Crystal, Case, Method, Remark, Interaction energy (0.9 Å apart) [eV], Interaction energy (1 Å apart) [eV], Interaction energy (1.1 Å apart) [eV], Interaction energy (1.2 Å apart) [eV], Interaction energy (1.5 Å apart) [eV], Interaction energy (1.6 Å apart) [eV]
an isolated pair of neutral Y and I atoms, "lowest electronic state found, relative to the separate atoms", scalar-relativistic CCSD(T), not checked against measurements, 395.3, 263.6, 181.2, 126.1, 43.57, 29.82